Q: What does PBE give for FeNi$_{6}$Pt (Fm-3m) ((1+1) SL)?
A: The DOS within ~0.4 eV of E$_{F}$ is 1.204 states/eV per atom, the spin polarization near the Fermi level is -59.94 % and the maximum local spin moment is 3.021 μ_B.

Task: estimate the LAK result for Sc (Fm-3m).
Answer: DOS within ~0.4 eV of E$_{F}$ 1.690 states/eV per atom

Q: What does PBE+D3(BJ) give for NbS$_{2}$Se$_{2}$W (P3m1) ((2+2) SL) (remark: doubtful)?
A: The DOS within ~0.4 eV of E$_{F}$ is 0.383 states/eV per atom.

Task: estimate the PBE result for Mg$_{2}$O$_{2}$SSe (R3m) ((1+1) SL).
Answer: DOS within ~0.4 eV of E$_{F}$ 0.237 states/eV per atom